MnAsO2At [P2_1/m, #11] by r2SCAN => electron effective mass m* 4.20 mₑ
KSb2O4H2Te2 [R-3] by r2SCAN => electron effective mass m* 0.67 mₑ
K2TiAt6 [Fm-3m, #225] by r²SCAN+rVV10 => electron effective mass m* 1.60 mₑ
In3O4F [Cc, #9] by r2SCAN => electron effective mass m* 0.24 mₑ
RbTlRhCl6 [P312, #149] by r²SCAN+rVV10 => electron effective mass m* 42.00 mₑ
tetragonal double perovskite barium holmium tantalate by r2SCAN => electron effective mass m* 0.68 mₑ
LaCuMgS3 [P2_1/m, #11] by r2SCAN => electron effective mass m* 0.59 mₑ
Na2LiZnBr5 [Cmc2_1, #36] by r²SCAN+rVV10 => electron effective mass m* 0.37 mₑ
C15H16N2O3 [P-1, #2] by r²SCAN+rVV10 => electron effective mass m* 5.60 mₑ
La2AuGaSe5 [Cmc2_1, #36] by r²SCAN+rVV10 => electron effective mass m* 0.24 mₑ
tristrontium magnesium disilicate [P-3m1, #164] by r2SCAN => electron effective mass m* 0.43 mₑ
C7H12O6 [P21] by r²SCAN+rVV10 => electron effective mass m* 5.10 mₑ
BaSi2O5 [C2/c] by r2SCAN => electron effective mass m* 0.49 mₑ
BaPb2O2Te [P2_1/m, #11] by r²SCAN+rVV10 => electron effective mass m* 0.50 mₑ
LaSiAs3 [Pna2_1, #33] by r2SCAN => electron effective mass m* 0.45 mₑ
SrZnMn(PO4)2 [P-1, #2] by r²SCAN+U => electron effective mass m* 0.52 mₑ
Ag2HgO2 [P4_32_12, #96] by r2SCAN => electron effective mass m* 1.00 mₑ
CsZnPS4 [P2_1/m, #11] by r²SCAN+rVV10 => electron effective mass m* 1.70 mₑ
Sr4IrO6 [R-3c, #167] by r2SCAN => electron effective mass m* 5.20 mₑ
NaEuMnH6 [F-43m, #216] by r2SCAN => electron effective mass m* 1.50 mₑ
Sc3SbO7 [Cmcm, #63] by r2SCAN => electron effective mass m* 1.70 mₑ
antimony(III) oxyfluoride [Pbca, #61] by r²SCAN+rVV10 => electron effective mass m* 0.79 mₑ
CaBiO3 [C2/c, #15] by r2SCAN => electron effective mass m* 0.59 mₑ
(NH4)2PtBr6 [Fm-3m, #225] by r²SCAN+rVV10 => electron effective mass m* 0.45 mₑ